{"compound": "P42/nmc tetragonal HfO2, Er on 6.25% of cation sites, compensating O vacancies on 1.56% of O sites", "system": "on a (111) polar-phase template at +2% epitaxial strain, in its own energetically favored orientation, one Hf30Er2O63 quasirandom configuration", "method": "r²SCAN+rVV10", "remark": "the tetragonal cell is distorted, and is tetragonal only on average", "volume per cation [Å^3]": 33.71, "mean in-plane stress (tensile positive) [GPa]": 2.2}
{"compound": "Au (gold)", "space_group": "No. 225", "system": "lithium on the gold sublattice at the γ_us configuration for (111) slip by 1/6[11-2]", "method": "r²SCAN", "remark": "not checked against measurements", "E_seg at the site nearest the fault plane, negative for binding [eV]": 0.071, "ΔE_seg (most favorable site near the fault, negative = segregation favored) [eV]": 0.001, "change in fault energy per 1% of sites, estimated for a dilute random solid solution [mJ/m²]": 1.6}
{"compound": "substrate-free HfO2 film 6 cation layers thick, cut parallel to the (001) plane of the tetragonal P42/nmc crystal", "system": "Miller indices referred to a 3.6 × 3.6 × 5.2 Å cell, 2 H2O adsorbed per 25 Å² surface cell on each side", "method": "r²SCAN+rVV10", "remark": "not checked against measurements; the film left that phase as it relaxed, and what it became depends on the search", "excess stress per surface in the direction of the 5.04 Å cell edge (positive values tensile) [N/m]": -5.52, "excess in-plane normal force per unit width per face perpendicular to the 5.04 Å cell edge (positive in tension) [N/m]": -5.61, "magnitude of the excess shear stress per face along the 5.04 Å cell edge [N/m]": 1.56}
{"compound": "single oxygen vacancy flanked by 2 N that substitute for 2 O, near the interface of amorphous Al2O3 on amorphous In3GaZn2O8", "system": "at a depth of 0.4 Å in amorphous Al2O3 from interface 1", "method": "HISS", "remark": "one site in one model; the same calculation in HSE06 missed its lab check", "(+1/0) charge transition level above the VBM of amorphous In3GaZn2O8 [eV]": 2.13}
{"compound": "Be2Nb3", "space_group": "No. 127", "system": "single-crystalline, (111) top surface, in-plane current with I ⟂ [10-1], specularity parameter p = 0 at all surfaces", "method": "r²SCAN + a Boltzmann size-effect model", "remark": "not checked against measurements; its bulk resistivity comes from a calculation that missed its lab check", "resistivity of a 5 nm wide square wire at 295 K [μΩ·cm]": 67.8, "resistivity of a 10 nm wide square wire at 295 K [μΩ·cm]": 56.1, "resistivity of a 20 nm wide square wire at 295 K [μΩ·cm]": 50.5}
{"compound": "SiMe3(NMe2) adsorbed on bare Si0.5Ge0.5(100), with buckled dimers (p(2×2))", "system": "non-dissociative adsorption, θ = 0.82 nm⁻²", "method": "ωB97M-V//r²SCAN+rVV10", "remark": "the same calculation in r2SCAN+rVV10 missed its lab check; one random arrangement of the alloy", "E_slab+ads − E_slab − E_ads,free [eV]": -1.95}
{"compound": "interstitial oxygen in amorphous indium gallium zinc oxide (In:Ga:Zn = 4:1:1)", "system": "peroxide dumbbell when relaxed at charge 0, O–In 2.16/2.18 Å at one end, O–Zn 2.07 Å and O–In 2.32/2.40 Å at the other", "method": "r²SCAN", "remark": "a learned potential made the glass; not checked against measurements, and a related check on crystals missed; one site in one model", "(0/2-) thermodynamic transition level above the valence band edge [eV]": 0.55}
{"compound": "bilayer of a-Y2O3 on top of a-SiO2", "system": "model's 17 O atoms bonded to two Y and one Si in the amorphous SiO2 in a stack", "method": "PBEsol on HSE06 geometries", "remark": "atoms' shifts narrowly missed their lab check; one small model of the interface; includes this model's interface dipole", "average initial-state binding-energy shift ΔE_B of the O 1s level from its mean in the interior of the amorphous Y2O3 [eV]": 0.49, "lowest initial-state O 1s BE shift with respect to the average line position inside the a-Y2O3 [eV]": -0.08, "max initial-state ΔE_B(O 1s) relative to the average E_B inside the amorphous Y2O3 [eV]": 0.92}
{"compound": "ionizing electron–AlCl3(OH2) collision in the gas phase that yields the AlCl3 cation, a neutral H2O fragment and 2 free electrons", "method": "ωB97M-V//ωB97X-D3(BJ)", "remark": "not checked against measurements", "0 K thermochemical threshold energy [eV]": 12.51}
{"compound": "dissociative (e,2e) ionization of gas-phase BH2(OH) to OH⁺ and neutral BH2", "method": "B2GP-PLYP-D3(BJ)//ωB97X-D3(BJ)", "remark": "not checked against measurements", "0 K thermochemical threshold energy [eV]": 19.34}
{"compound": "zinc-blende GaP", "space_group": "F-43m", "system": "Ni on Ga's site, with the pure elements as reservoirs", "method": "r²SCAN with HSE06 band edges", "remark": "not checked against measurements", "E_form (E_F at midgap) [eV]": 1.25, "stable charge state q at midgap E_F [e]": -1}
{"compound": "bilayer of a-ZrO2 on top of a-Al2O3", "system": "O atom (bonded to 3 Al at 1.81 to 1.83 Å; 2.4 Å from the defect's centre; 3.9 Å into the amorphous Al2O3 from the interface) at an O vacancy (charge 0; 5.2 Å into the amorphous Al2O3 from the interface) in a stack", "method": "HSE", "remark": "one small model of the interface", "ground-state intrinsic atomic orbital (IAO) charge on the oxygen atom [e]": -0.89}
{"compound": "SiOCH model surface of methylated a-SiO2 (2.8 Si-CH3/nm², 1.4 OH/nm²)", "system": "(tert-butylimido)tris(dimethylamido)tantalum adsorbed on a full inhibitor layer of (dimethylamino)trimethylsilane (bound by SiMe3(NMe2) + H* → SiC3H9* + C2H7N; 0.7 per nm²), lateral cell area: 1.45 nm²", "method": "r²SCAN+rVV10", "remark": "one patch of a glass that a learned potential made; the slab may have a lower form", "nearest-neighbour distance from the molecule's H to surface Si [Å]": 2.94, "Δz of the precursor's Ta from the undisturbed layer's top heavy atom, positive above it [Å]": 0.3, "Bader charge of the adsorbate [e]": 0.02}
{"compound": "interstitial H near the Al2O3/Si(001) interface", "system": "0.2 Å into the Si from interface 2, the lower (001) face of Si against Al2O3, bonded to 1 O at charge +1, bonded to 1 Si at charge -1", "method": "HSE", "remark": "one site in one model; a metastable level; this method missed its lab check; includes rebonding", "vertical (Franck–Condon) transition level from charge state 0 to +1, above E_V of Si [eV]": 0.09, "E(q = +1, geometry of q = 0) − E(q = +1, relaxed geometry) [eV]": 0.85, "ΔQ = (Σ m_i ΔR_i²)^½ between charge states +1 and 0 [amu^½ Å]": 7.0}
{"compound": "fluorine-on-oxygen substitutional defect in amorphous indium-gallium-zinc oxide (In:Ga:Zn molar ratio of 2:1:3)", "system": "Fermi level at the conduction-band minimum, relative to ½F2 and ½O2", "method": "HISS", "remark": "a learned potential made the glass; not checked against measurements; some of its traps are shallow in r2SCAN, and may ionise in a larger cell", "formation energy spread (1σ) over sites at charge -1 [eV]": 0.49}
{"compound": "gas-phase reaction SiH3CH2CHCH2 → CH2CHCH2 + SiH3", "method": "RPBE//PBE0-D3(BJ)", "reaction enthalpy Δ_rH at T = 298 K [kJ mol⁻¹]": 251.2}
{"compound": "amorphous InGaZnO4", "system": "O atom (bonded to 1 In, 1 Ga and 1 Zn; 3.01 Å from the defect) at an O vacancy (charge 0; the missing O was bonded to 3 In and 1 Ga; nearest metals Ga at 1.4 Å, In at 1.9 Å, In at 2.2 Å, In at 2.6 Å and Ga at 3.4 Å)", "method": "HSE06 on r²SCAN geometries", "remark": "such values missed their lab check; a learned potential made the glass", "¹⁷O quadrupole coupling constant (C_Q) [MHz]": 6.09}
{"compound": "monoclinic zirconia", "space_group": "No. 14", "system": "Ti incorporated on the Zr sublattice neighboring a Zr monovacancy (Ti_Zr–V_Zr), charge-state-specific ground-state geometry", "method": "r²SCAN", "remark": "not checked against measurements", "lowest principal value of the elastic dipole tensor for q = -4, E_F = E_VBM (positive = expansive) [eV]": -1.6, "intermediate principal value of the force dipole tensor (elastic dipole, positive for dilation of the crystal) in the -4 charge state, E_F at the valence band top [eV]": 3.4, "largest elastic dipole eigenvalue at charge -4, Fermi energy at the valence-band maximum (positive if the lattice expands) [eV]": 18.7}
{"compound": "the gas-phase dissociative ionization e⁻ + GaMe(tBu) → GaMe + tBu⁺ + 2 e⁻", "method": "CCSD(T)//ωB97X-D3(BJ)", "remark": "not checked against measurements", "0 K thermochemical threshold energy [eV]": 7.80}
{"compound": "CH2NH2* → CH2* + NH2* on Ni-terminated δ-Ni2Si(100) (lattice parameters b < a < c)", "method": "rev-vdW-DF2", "remark": "not checked against measurements", "ΔE_r (each adsorbed species calculated separately) [eV]": -0.22}
{"compound": "clean Al(100) surface after uptake of 25.1 H atoms/nm²", "system": "removal of one surface atom as AlH3(g), lateral cell area of 1.27 nm²", "method": "r²SCAN+rVV10", "remark": "not checked against measurements; a rebuilt layer, which a real surface needn't reach; an upper bound", "energy of removal at the most favourable site found, using surface ligands where any are needed [eV]": 1.84}
{"compound": "LaCl3 (10-10) surface", "system": "reaction La(CO)2* + 3 Cl* → La vacancy + LaCl3(CO)2(g) at a top La atom (originally bonded to 8 Cl), lateral cell area of 1.96 nm²", "method": "HSE06-D3(BJ)//r²SCAN+rVV10", "remark": "not checked against measurements; a state may be metastable", "E_des(etch product) [eV]": 4.75}
{"compound": "AlPt", "space_group": "No. 198", "system": "free-standing (100) nanofilm (thickness 0.98 nm), 8 layers of atoms, each face ending in aluminum and platinum, cut 0.92 Å above the Al/Pt layer beneath", "method": "RPBE on rescaled r²SCAN geometries", "g(E_F), electronic density of states per atom at the Fermi level [states/(eV atom)]": 0.327}
{"compound": "bcc W(110) / Ti-terminated C49 TiSi2(010) junction", "system": "stack given from the bottom up, 9/5 in-plane cell matching, maximum strain 1.8%, parallel close-packed rows", "method": "GGA-PBEsol", "remark": "the same calculation in r2SCAN missed its lab check; an idealized interface; a lower structure may exist", "W_ad (TiSi2 on W) [J m-2]": 4.48}